| formula | symmetry | method | remark | result |
|---|---|---|---|---|
| SrHfSiO5 | C2/c | HSE06 hybrid DFT | - | calculated min. direct gap 6.51 eV; crystallographic density Dx 5.79 g/cc; formation energy with respect to competing phases 12 meV per atom |
| MgSc4Al6O16 | P2/c | r2SCAN meta-GGA | - | rigidity modulus 80 GPa; elastic modulus 205 GPa |
| corundum-type In2O3 | R-3c | HSE06 hybrid DFT | or more | smallest HSE06 direct gap between the first and second conduction bands near the band edge 3 eV |
| Lu2HfCO2 | P63/mmc, #194 | r2SCAN meta-GGA | - | enthalpy of formation -2.1 eV/atom |